Hf-site Bi in amorphous Hf41Si11N48, averaged over the different sites by PBEsol on r2SCAN geometries (remark: not checked against measurements; a learned potential made the glass; other atoms move most in some hops; sites were chosen for an easy hop of the host's atom) → barrier to hop into a neighbouring Hf vacancy 0.72 eV
Pt on Hf's site in amorphous Hf41Si11N48, mean over sites by RPBE on r2SCAN geometries (remark: not checked against measurements; a learned potential made the glass; some hops don't start from their lowest state; some hops end in hardly any well; sites were chosen for an easy hop of the host's atom) → barrier to hop into a neighbouring Hf vacancy 1.34 eV